DFT results

crystal	space group	method	remark	formation energy per atom [eV atom⁻¹]
LuFrS2	R-3m, #166	PBEsol	-	-1.8
Ag3Pt5	Amm2, #38	vdW-DF-cx	doubtful: it includes the strain energy of another functional's geometry	0.0
BiSc6Se3	P2_1/m, #11	BEEF-vdW	doubtful: it includes the strain energy of another functional's geometry	-1.0
PbZnF6	R-3, #148	r2SCAN	doubtful: it includes the strain energy of another functional's geometry	-2.3
PtPdSi4	Fdd2, #43	GAM	doubtful: it relaxed to a cell whose proportions differ from the given one's by over 8%	-0.1
Ta2ZrC3	C2/c, #15	r2SCAN	-	-0.9
Cr3WZr2	R-3m, #166	rSCAN	doubtful: it includes the strain energy of another functional's geometry	0.1
BiNi2LaAs	P4/nmm, #129	HSE06	doubtful: it includes the strain energy of another functional's geometry	-0.7
CaSr2AsPO8	R3m, #160	PBEsol	-	-2.7
Al2Ti8C3NO2	Cm, #8	HSE06	doubtful: it includes the strain energy of another functional's geometry	-1.5
CoRh4	R-3m, #166	BEEF-vdW	doubtful: it includes the strain energy of another functional's geometry	0.1
Ba3AlInO6	Cmcm	PBEsol	-	-2.6
ZnHgMg2S4	I-42m, #121	WC	-	-1.0
Rh8CoNi	P2/m	OFR2	doubtful: it includes the strain energy of another functional's geometry	0.0
Pt2AgB	R3m	r²SCAN+rVV10	doubtful: it includes the strain energy of another functional's geometry	-0.1
ZnCd6Se3Te4	Cm, #8	LAK	doubtful: it includes the strain energy of another functional's geometry	-0.7